| formula | space group | case | method | remark | result |
|---|---|---|---|---|---|
| rearranged form of hydroxylated hexagonal La2O3(0001), with OH, after adsorbing 0.8 HF per nm² | - | reaction HF(g) → HF(surface, split or whole), 1.20 nm² cell | rev-vdW-DF2//r2SCAN+rVV10 | not checked against measurements; a rebuilt layer, which a real surface needn't reach | mean reaction energy between zero coverage and this coverage -1.89 eV |
| hexagonal cadmium selenide | - | magnesium at the cadmium position | DD-RSH-CAM | - | closest magnesium–selenium distance, charge state 0 2.56 Å; magnitude of the Mg displacement from its lattice site for defect charge 0 0.01 Å |
| free-standing (101) slab of polar orthorhombic (Pca21) HfO2 with 8 cation layers | - | polar direction c, surface excess of 3 O per 36 Å² on each side, as peroxo species | LDA on r2SCAN+rVV10 geometries | not checked against measurements; it may have no barrier to the lower form; only metastable | E_vac at the face with positive polarisation charge referenced to E_vac at the face with negative polarisation charge -2.63 eV |
| aqueous half-reaction [Cu(OH)3(H2O)]⁻ + H⁺ + e⁻ ⇌ [Cu(OH)2]⁻ + 2 H2O | - | - | LC-ωPBE-D3(BJ)/SMD//B3LYP-D4 with no outer waters | the same calculation in ωB97M-V/SMD missed its lab check; the method's mean absolute error on like measurements is 0.44 V | standard half-cell reduction potential versus SHE 1.26 V |
| titanium disilicide | Cmcm | interstitial hydrogen (H_i) diffusion, without tunneling correction, fastest diffusion direction [100] | PBEsol + harmonic transition-state theory on rescaled r2SCAN geometries and vibrations | not checked against measurements; most of the impurity would be trapped at vacancies, so a measured diffusivity would be lower | common logarithm of the diffusion constant in m² s⁻¹ at 100 °C -9.2; common logarithm of the diffusion constant in m² s⁻¹ at 400 °C -7.9; common logarithm of the diffusion constant in m² s⁻¹ at 800 °C -7.3; apparent activation energy of the diffusion coefficient at 400 °C 0.22 eV; common logarithm of the diffusion frequency factor D₀ in m²/s at 400 °C -6.3 |
| single N-for-Ir substitution in the uppermost atomic plane of Ir(111) | - | N does not stay on-site when relaxed | RPBE on rescaled rev-vdW-DF2 geometries | the same calculation in rev-vdW-DF2 missed its lab check on pure metals; metastable, as the impurity lies lower away from the site | formation energy of substitutional N at the Ir site relative to NH3(g) − 3/2 H2(g) and Ir(s) 2.47 eV; E_seg (vs. equivalent site 4.4 Å deep, negative when this site is preferred) -2.26 eV |
| clean silicon (001) 2×1 surface with SB steps of the rebonded type | - | reaction AsH2C(CH3)3(g) → AsHC(CH3)3* + H* (dissociative adsorption) at the two atoms of the upper terrace's last dimer (bare Si and bare Si), surface cell area 4.73 nm² | rev-vdW-DF2//r2SCAN+rVV10 | r2SCAN+rVV10 missed its lab check on barriers; a bare dimer is flat rather than buckled in some state; a structure isn't fully relaxed; the steps were kept buckled, though a level form with spins is lower in some methods | activation energy of the reverse reaction 1.60 eV |
| free-standing (010) slab of polar orthorhombic (Pca21) ZrO2 with 7 cation layers | - | polar axis [001], no adsorbates | PBEsol on r2SCAN+rVV10 geometries | not checked against measurements | E_surf (mean of both faces) 1.78 J/m²; energy with respect to the bulk monoclinic (P21/c) phase 478.4 meV per cation; ΔE_bulk of the parent phase relative to the m-phase (P21/c) 52.3 meV per cation; size of the vacuum-level shift from one face to the other 0.16 eV |
| monoclinic HfO2(010) between Mo(110) electrodes | - | Hf atom (bonded to 5 O at 1.98 to 2.40 Å; 2.5 Å into the monoclinic HfO2(010) from the electrode's outer plane) in a stack | r2SCAN ΔSCF | atoms' shifts narrowly missed their lab check; one small model of the interface; a final state screened by an electron from the metal, up to 1 eV under the poorly screened one; the oxide's binding energies are probably too high | EB^F(Hf 4f, solid) − EB^V(Hf 4f, HfF4 gas) -9.03 eV |
| shorted MIM capacitor with a wurtzite Al0.67Sc0.33N(0001) dielectric and Rh(110) electrodes | - | single-domain film of 8 cation layers, minority cations ordered in zigzag chains, sharp interfaces, fcc Rh electrodes strained to the film lattice | r2SCAN+rVV10 | the same calculation in HSE06 missed its lab check; the electrode is strained by up to 5.0% | electron Schottky barrier height with polarization pointing away from the interface 1.93 eV; electron barrier height for polarization directed toward the interface 0.99 eV; Schottky barrier for holes ΦBp (P away from the contact) 1.11 eV; hole barrier Φh at the interface with positive bound polarization charge 2.06 eV |
| t-ZrO2 (space group P42/nmc) co-doped with 12.5% La and 6.25% Ce on cation sites plus 3.12% compensating V_O per O site | - | zero stress, one Zr26La4Ce2O62 special quasirandom structure (SQS) | r2SCAN+rVV10 | the tetragonal cell is distorted, and is tetragonal only on average | average Born effective charge of La 4.25 e; average Born effective charge of Zr 5.43 e; average Born effective charge of Ce 5.35 e; average Born effective charge of O -2.73 e |
| bare α-quartz SiO2(0001), closed by siloxane bridges | - | recoil ejection of Si from the surface, 26.31 eV Si recoil perpendicular to and away from the surface, site 0.63 Å below the outermost atom, 4 Si–O surface bonds, cell area 1.44 nm², 0 K, one run | r2SCAN molecular dynamics | - | kinetic energy of the silicon atom's motion normal to the surface at 4.09 fs into the trajectory 23.31 eV; kinetic energy of the silicon atom's motion normal to the surface at 8.5 fs into the trajectory 20.41 eV; kinetic energy of the silicon atom's motion normal to the surface at 12.36 fs into the trajectory 18.29 eV; kinetic energy of the silicon atom's motion normal to the surface at 17.46 fs into the trajectory 13.69 eV; kinetic energy of the silicon atom's motion normal to the surface at 23.36 fs into the trajectory 10.01 eV; kinetic energy of the silicon atom's motion normal to the surface at 29.18 fs into the trajectory 6.94 eV |
| HCO → CO + H (gas phase) | - | - | ωB97M-V//ωB97X-D3(BJ) | not checked against measurements | bond cleavage energy at 0 K 0.62 eV |
| glassy In2O3 | - | O atom (bonded to 4 In; 2.58 Å from the defect) at an O vacancy holding two H (charge 0; as two H on metals; the missing O was bonded to 4 In; nearest metals In at 2.0 Å, In at 2.2 Å, In at 2.3 Å, In at 2.6 Å and In at 3.7 Å) | LAK on r2SCAN geometries | such values missed their lab check; a learned potential made the glass | ¹⁷O NMR quadrupolar coupling parameter C_Q -1.09 MHz |
| t-HfO2:Eu (P42/nmc) with 12.5% Eu on the cation sublattice and 3.12% charge-compensating V_O on the O sublattice | - | zero stress, one Hf28Eu4O62 special quasirandom structure (SQS) | r2SCAN meta-GGA | the same calculation in r2SCAN+rVV10 missed its lab check; the tetragonal cell is distorted, and is tetragonal only on average | tr(ε^S)/3 (static, relative) 30.6; lowest principal static κ at fixed strain 27.8; ε2^S (static, ε1^S ≤ ε2^S ≤ ε3^S, principal values) 28.8; largest principal low-frequency dielectric constant, clamped (fixed strain) 35.3 |
| ZrCl4 on the mono-H-terminated diamond(100)-(2×1) surface, one H per dimer atom | - | associative (non-dissociative) adsorption at 0.99 nm⁻² | r2SCAN+rVV10 | not checked against measurements | adsorption energy, negative when adsorption is favourable -0.40 eV |
| interstitial indium impurity in amorphous hydrogenated carbon (a-C:H, 36% H) | - | charge state q = +1, lowest-energy site per supercell, averaged over supercells | r2SCAN meta-GGA | this method missed its lab check; the glass is a bond-switching model | shortest In–X distance (X = any atom) 2.61 Å |
| C14 HfOs2 | - | geometry optimized at the r²SCAN level | LAK + Boltzmann transport with a constant relaxation time | the same calculation in r2SCAN missed its lab check on Hall coefficients for a constant mean free path | ordinary RH (B ∥ a, B → 0, 295 K) 2.85 ×10⁻¹⁰ m³/C; ordinary weak-field Hall coefficient at 295 K with the field along the c axis (negative for electron-like carriers) -8.05 ×10⁻¹⁰ m³/C; directionally averaged low-field Hall coefficient R0 at T = 295 K -0.785 ×10⁻¹⁰ m³/C |
| an isolated pair of neutral Rb and Os atoms | - | lowest electronic state found, classical scattering by the repulsive part of the potential, Rb striking Os at rest, by laboratory energy | scalar-relativistic r2SCAN | not checked against measurements | cross-section for nuclear stopping at an energy of 145 eV 309 eV Å²; cross-section for nuclear stopping at an energy of 435 eV 606 eV Å²; cross-section for nuclear stopping at an energy of 1449 eV 1150 eV Å²; cross-section for nuclear stopping at an energy of 4348 eV 1910 eV Å² |
| dissociative electron attachment to gas-phase CH2FCHF2 giving CH2FCF2⁻ (a weakly bound complex of fragments) + H | - | parent molecule: 1,1,2-trifluoroethane | CCSD(T)//ωB97X-D3(BJ) | not checked against measurements | thermochemical reaction threshold ΔE(0 K) 2.07 eV |
| gas-phase reaction [InMe2(NEtMe)]2 → 2 InMe2(NEtMe) | - | - | ωB97M(2)//PBE0-D3(BJ) | not checked against measurements | Δ_dissH(298 K) 210.9 kJ/mol |
| hydrogenated amorphous silicon carbonitride (SiCN:H) with 39% H (modelled as Si36N22C28H54) | - | reaction Si-H + H2O → Si-OH + H2 of one molecule with one Si-H bond, mean over 3 typical bonds | r2SCAN on r2SCAN+rVV10 geometries | the same calculation in r2SCAN+rVV10 missed its lab check on reaction energies; the glass is a bond-switching model | energy of reaction (referenced to the free gas and pristine glass, with the byproduct desorbed to the gas phase, negative when favorable) -0.96 eV |
| Si(001) with an overlayer of HfSiO4 | - | O atom (bonded to 2 Si at 1.70 to 1.72 Å and 1 Hf at 2.47 Å; 0.2 Å into the amorphous HfSiO4 from the interface) in a stack | HSE06 ΔSCF | atoms' shifts narrowly missed their lab check; one small model of the interface | O 1s binding energy shift relative to the average inside the amorphous HfSiO4 0.66 eV |
| gaseous RuH(CO)4 | - | name: tetracarbonylhydridoruthenium | binary-encounter-Bethe (BEB) theory on Hartree-Fock orbitals with an ωB97M-V threshold | not checked against measurements; Hartree-Fock's electronic state may differ from DFT's | total electron-impact ionization cross section at 8 eV 0.0314 Å²; total electron-impact ionization cross section at 10 eV 0.235 Å²; total electron-impact ionization cross section at 12 eV 0.508 Å²; total electron-impact ionization cross section at 15 eV 1.54 Å²; total electron-impact ionization cross section at 20 eV 3.56 Å²; total electron-impact ionization cross section at 30 eV 8.26 Å² |
| the reaction cyclo[C(CH(CH3)2)CH2CH2CH(CH3)CHCH]* → cyclo[C(CH(CH3)2)CH2CH2C(CH3)CHCH]* + H* on Ru(10-11) | - | - | harmonic transition-state theory on RPBE//rev-vdW-DF2 | - | log10 of the forward rate coefficient in s⁻¹ at 200 °C 12.3; log10 of the forward rate coefficient in s⁻¹ at 300 °C 12.5; log10 of the forward rate coefficient in s⁻¹ at 400 °C 12.7; log10 of the reverse rate coefficient in s⁻¹ per surface site at 300 °C, for unit coverages of the reacting species 8.4 |
| gaseous SiH2(iPr) | - | name: dihydrido(isopropyl)silicon | binary-encounter-Bethe (BEB) theory on Hartree-Fock orbitals with an ωB97M-V threshold | not checked against measurements | total electron-impact ionization cross section at 8 eV 0.0258 Å²; total electron-impact ionization cross section at 10 eV 0.397 Å²; total electron-impact ionization cross section at 12 eV 0.798 Å²; total electron-impact ionization cross section at 15 eV 1.98 Å²; total electron-impact ionization cross section at 20 eV 4.80 Å²; total electron-impact ionization cross section at 30 eV 8.84 Å² |
| an isolated pair of neutral Sb and Xe atoms | - | lowest electronic state found, relative to the separate atoms | scalar-relativistic ωB97M-V | not checked against measurements | interatomic potential at 0.8 Å 792.4 eV; interatomic potential at 0.9 Å 507.5 eV; interatomic potential at 1 Å 328.0 eV; interatomic potential at 1.1 Å 217.0 eV; interatomic potential at 1.2 Å 147.6 eV; interatomic potential at 1.3 Å 102.7 eV |
| Si(001) with an overlayer of Si2N2O | - | N atom (bonded to 1 H at 1.01 Å and 2 Si at 1.73 to 1.74 Å; 0.9 Å into the amorphous Si2N2O from the interface) in a stack | HSE06 ΔSCF | atoms' shifts narrowly missed their lab check; one small model of the interface | N 1s binding energy shift relative to the average inside the amorphous Si2N2O -0.34 eV |
| surface reaction CoCl2(ads) + Si(CH3)3(ads) → CoCl(ads) + SiCl(CH3)3(ads) on Co(0001) | - | - | harmonic transition-state theory on optB88-vdW//rev-vdW-DF2 | the same calculation in rev-vdW-DF2 missed its lab check on barriers; the saddle is only one stage's, and another may be higher; DFT didn't follow the whole path | log10 of the site-normalized forward rate constant in s⁻¹ at unit coverages, 200 °C -3.0; log10 of the site-normalized forward rate constant in s⁻¹ at unit coverages, 300 °C -0.4; log10 of the site-normalized forward rate constant in s⁻¹ at unit coverages, 400 °C 1.5; log10 of the reverse rate coefficient in s⁻¹ per surface site at 300 °C, for unit coverages of the reacting species 5.7 |
| wurtzite aluminum nitride | - | carbon at the aluminum position, global-minimum configuration found for each charge state | DD-r2SCAN | not checked against measurements | lowest eigenvalue of the elastic dipole tensor in charge state +1, with the Fermi level at the VBM (positive for lattice expansion) -21.1 eV; median eigenvalue of Pij for q = +1 and EF = Ev (positive = lattice expansion) -21.1 eV; highest principal component of the elastic dipole tensor, P_max (charge state +1, Fermi level at the valence band maximum, positive for expansion of the host) -10.5 eV |
| an O vacancy in a stack of orthorhombic Hf0.5Zr0.5O2 between TiN(111) electrodes with 5.6 more O per nm² | - | 7.1 Å from the electrode's outer plane at interface 1, in the orthorhombic Hf0.5Zr0.5O2, at a site bonded to 2 Hf + 1 Zr, 6.3×10¹³ per cm² | HSE06 hybrid DFT | one site in one model; another charge is nearly as low; includes a false magnetism of the electrode | defect charge state with EF aligned to the electrode Fermi level 0.00 e; number of electrons donated to the metal gate by the defect, Bader partitioning -0.01; smallest hafnium–zirconium distance spanning the vacancy 3.21 Å |
| aqueous conversion of [Sn(C2H4NO2)(H2O)2]⁺ (distorted seesaw, singlet, ligand bound by 1 amine N and 1 carboxyl O) to [Sn(C2H5NO2)(OH)(H2O)2]⁺ (seesaw, singlet, ligand bound by 1 carboxyl O, protonated at amine N) | - | balanced by liquid water; ligand, in any protonation state: glycinate | ωB97M-V/SMD//B3LYP-D4 with no outer waters | not checked against measurements | standard ΔG at 25 °C 12.3 kJ/mol |